1. Ba4CaHg2Si2 [I4/mcm]: r2SCAN+rVV10 formation energy -0.45 eV per atom
2. Mg2Zn16P6Se9 [F222]: r2SCAN+rVV10 formation energy -0.61 eV per atom